Simulation summary

- tetragonal Zr4NiGe in #97: DFT-r2SCAN electrons per atom (filled shells, Ge 4p) 3.1, band centre from the Fermi level (filled shells, Ge 4p) -2.96 eV
- monoclinic PbCu2O2 in #15: DFT-r2SCAN electrons per atom (filled shells, Pb 6s) 1.7, band centre from the valence band top (filled shells, Pb 6s) -7.00 eV, electrons per atom (filled shells, Pb 6p) 1.2, band centre from the valence band top (filled shells, Pb 6p) -4.09 eV, electrons per atom (filled shells, Cu 3d) 9.6, band centre from the valence band top (filled shells, Cu 3d) -1.71 eV
- Y3MgPd3 in Cmcm: DFT-r2SCAN electrons per atom (filled shells, Y 4d) 2.0, band centre from the Fermi level (filled shells, Y 4d) -2.23 eV, electrons per atom (filled shells, Pd 4d) 9.3, band centre from the Fermi level (filled shells, Pd 4d) -3.57 eV
- trigonal ScTi3Sn2N2 in #156: DFT-r2SCAN electrons per atom (filled shells, Sc 3d) 1.8, band centre from the Fermi level (filled shells, Sc 3d) -2.92 eV, electrons per atom (filled shells, Ti 3d) 2.8, band centre from the Fermi level (filled shells, Ti 3d) -2.60 eV, electrons per atom (filled shells, Sn 5s) 1.4, band centre from the Fermi level (filled shells, Sn 5s) -7.89 eV
- orthorhombic BaGa2B2O7 in #63: DFT-r2SCAN electrons per atom (filled shells, Ba 5p) 5.9, band centre from the valence band top (filled shells, Ba 5p) -9.86 eV, electrons per atom (filled shells, Ga 4s) 0.5, band centre from the valence band top (filled shells, Ga 4s) -5.41 eV, electrons per atom (filled shells, Ga 4p) 0.8, band centre from the valence band top (filled shells, Ga 4p) -3.26 eV
- ZrNbGa6 in P4/mmm: DFT-r2SCAN electrons per atom (filled shells, Zr 4d) 3.4, band centre from the Fermi level (filled shells, Zr 4d) -2.31 eV, electrons per atom (filled shells, Nb 4d) 4.5, band centre from the Fermi level (filled shells, Nb 4d) -2.44 eV, electrons per atom (filled shells, Ga 4s) 1.0, band centre from the Fermi level (filled shells, Ga 4s) -6.59 eV
- MoMn2Ni9 in P4/mmm: DFT-r2SCAN electrons per atom (filled shells, Mo 4d) 5.4, band centre from the Fermi level (filled shells, Mo 4d) -3.65 eV, electrons per atom (filled shells, Mn 3d) 5.7, band centre from the Fermi level (filled shells, Mn 3d) -2.70 eV, electrons per atom (filled shells, Ni 3d) 8.8, band centre from the Fermi level (filled shells, Ni 3d) -2.30 eV
- monoclinic Mn2Pd3Cu2 in #12: DFT-r2SCAN electrons per atom (filled shells, Mn 3d) 5.4, band centre from the Fermi level (filled shells, Mn 3d) -3.36 eV, electrons per atom (filled shells, Pd 4d) 9.4, band centre from the Fermi level (filled shells, Pd 4d) -3.20 eV, electrons per atom (filled shells, Cu 3d) 9.8, band centre from the Fermi level (filled shells, Cu 3d) -2.68 eV
- monoclinic La6NiRh2 in #14: DFT-r2SCAN electrons per atom (filled shells, Rh 4d) 8.3, band centre from the Fermi level (filled shells, Rh 4d) -2.59 eV
- Na2SnO3 in C2/c: DFT-r2SCAN electrons per atom (filled shells, Sn 5s) 0.7, band centre from the valence band top (filled shells, Sn 5s) -5.34 eV, electrons per atom (filled shells, Sn 5p) 0.9, band centre from the valence band top (filled shells, Sn 5p) -2.82 eV, electrons per atom (filled shells, O 2p) 5.1, band centre from the valence band top (filled shells, O 2p) -1.24 eV
- orthorhombic SrMg14FeO16 in #47: r2SCAN+U electrons per atom (filled shells, Fe 3d) 6.2, band centre from the valence band top (filled shells, Fe 3d) -3.19 eV, electrons per atom (filled shells, O 2p) 5.5, band centre from the valence band top (filled shells, O 2p) -4.03 eV
- MoRh3Pt12 in P4/mmm: DFT-r2SCAN electrons per atom (filled shells, Mo 4d) 5.1, band centre from the Fermi level (filled shells, Mo 4d) -3.53 eV, electrons per atom (filled shells, Rh 4d) 8.2, band centre from the Fermi level (filled shells, Rh 4d) -2.49 eV, electrons per atom (filled shells, Pt 5d) 8.9, band centre from the Fermi level (filled shells, Pt 5d) -3.75 eV
- orthorhombic Pt2GaAl3 in #26: DFT-r2SCAN electrons per atom (filled shells, Al 3p) 2.1, band centre from the Fermi level (filled shells, Al 3p) -4.90 eV
- tetragonal Mg30ZnCoO32 in #123: r2SCAN+U electrons per atom (filled shells, Zn 3d) 9.9, band centre from the valence band top (filled shells, Zn 3d) -4.99 eV, electrons per atom (filled shells, Co 3d) 7.2, band centre from the valence band top (filled shells, Co 3d) -2.58 eV, electrons per atom (filled shells, O 2p) 5.5, band centre from the valence band top (filled shells, O 2p) -2.85 eV
- trigonal BaAgAu2Ga2 in #164: DFT-r2SCAN electrons per atom (filled shells, Ba 5p) 6.0, band centre from the Fermi level (filled shells, Ba 5p) -13.82 eV, electrons per atom (filled shells, Ag 4d) 9.8, band centre from the Fermi level (filled shells, Ag 4d) -4.85 eV, electrons per atom (filled shells, Au 5d) 9.6, band centre from the Fermi level (filled shells, Au 5d) -4.93 eV
- orthorhombic AgSbSe2 in #62: r2SCAN+rVV10 electrons per atom (filled shells, Ag 4d) 9.8, band centre from the valence band top (filled shells, Ag 4d) -3.32 eV, electrons per atom (filled shells, Sb 5s) 1.9, band centre from the valence band top (filled shells, Sb 5s) -8.50 eV, electrons per atom (filled shells, Sb 5p) 2.5, electrons per atom (filled shells, Se 4p) 4.6
- CuMn4InSe8 in F-43m: DFT-r2SCAN electrons per atom (filled shells, Cu 3d) 9.7, band centre from the Fermi level (filled shells, Cu 3d) -2.36 eV, electrons per atom (filled shells, In 5s) 1.0, band centre from the Fermi level (filled shells, In 5s) -7.01 eV, electrons per atom (filled shells, In 5p) 1.6, electrons per atom (filled shells, Mn 3d) 5.3
- tetragonal Ba2Rh3PdSb4 in #115: DFT-r2SCAN electrons per atom (filled shells, Sb 5s) 1.6, band centre from the Fermi level (filled shells, Sb 5s) -9.75 eV, electrons per atom (filled shells, Sb 5p) 3.6, band centre from the Fermi level (filled shells, Sb 5p) -3.29 eV
- Ca2YTaO6 in P21/c: DFT-r2SCAN electrons per atom (filled shells, Y 4d) 1.2, band centre from the valence band top (filled shells, Y 4d) -2.25 eV, electrons per atom (filled shells, Ta 5d) 2.3, band centre from the valence band top (filled shells, Ta 5d) -3.16 eV, electrons per atom (filled shells, O 2p) 5.1, band centre from the valence band top (filled shells, O 2p) -1.59 eV
- C14H14Mn2NO8P in P-1: r2SCAN+rVV10 electrons per atom (filled shells, C 2p) 2.6, band centre from the valence band top (filled shells, C 2p) -5.25 eV, electrons per atom (filled shells, P 3p) 2.8, band centre from the valence band top (filled shells, P 3p) -3.25 eV, electrons per atom (filled shells, O 2p) 4.4, band centre from the valence band top (filled shells, O 2p) -6.16 eV
- La3YRh8 in R3m: DFT-r2SCAN electrons per atom (filled shells, La 5d) 2.2, band centre from the Fermi level (filled shells, La 5d) -2.64 eV, electrons per atom (filled shells, La 4f) 0.2, band centre from the Fermi level (filled shells, La 4f) -1.83 eV, electrons per atom (filled shells, Y 4d) 1.9, band centre from the Fermi level (filled shells, Y 4d) -2.55 eV
- tetragonal KLu(C2O4)2·4H2O in #88: r2SCAN+rVV10 electrons per atom (filled shells, H 1s) 0.4, band centre from the valence band top (filled shells, H 1s) -6.05 eV, electrons per atom (filled shells, C 2p) 1.9, band centre from the valence band top (filled shells, C 2p) -6.20 eV, electrons per atom (filled shells, O 2p) 4.8, band centre from the valence band top (filled shells, O 2p) -3.00 eV
- Cs8Ga11 in R-3c: DFT-r2SCAN electrons per atom (filled shells, Cs 5p) 5.9, band centre from the Fermi level (filled shells, Cs 5p) -10.78 eV, electrons per atom (filled shells, Ga 4s) 1.3, band centre from the Fermi level (filled shells, Ga 4s) -5.58 eV, electrons per atom (filled shells, Ga 4p) 2.2, band centre from the Fermi level (filled shells, Ga 4p) -2.81 eV
- tetragonal SrAlSi in #109: DFT-r2SCAN electrons per atom (filled shells, Al 3p) 2.4, band centre from the Fermi level (filled shells, Al 3p) -2.82 eV, electrons per atom (filled shells, Si 3p) 3.5, band centre from the Fermi level (filled shells, Si 3p) -2.50 eV